{"compound": "SnGeSiN4", "space_group": "Pm", "system": "substitutional Ga on the Sn site (GaSn) (site 1 of 2), substituted fraction x = 1/4", "method": "DFT (PBE)", "theoretical maximum bandgap in the neighbourhood of the Fermi energy [eV]": 1.849, "theoretical energy gap between occupied and unoccupied states [eV]": 0.000}
{"compound": "Cd3S2Se", "space_group": "Imm2", "system": "neutral S antisite on the Se site (SSe), 30-atom host supercell", "method": "HSE06@PBE", "theoretical maximum bandgap in the neighbourhood of the Fermi energy [eV]": 1.799, "theoretical energy gap between occupied and unoccupied states [eV]": 1.799}
{"compound": "AlBN2", "space_group": "Cm", "system": "substitutional C on the N site (CN) (site 5 of 6), substituted fraction x = 1/18", "method": "HSE06@PBE", "remark": "doubtful", "theoretical maximum bandgap in the neighbourhood of the Fermi energy [eV]": 1.581, "net spin magnetisation per cell [Bohr magnetons]": 1}
{"compound": "magnesium zinc oxide (MgZn5O6)", "space_group": "P3m1", "method": "PBEsol+D3", "theoretical maximum bandgap in the neighbourhood of the Fermi energy [eV]": 0.939, "theoretical energy gap between occupied and unoccupied states [eV]": 0.939}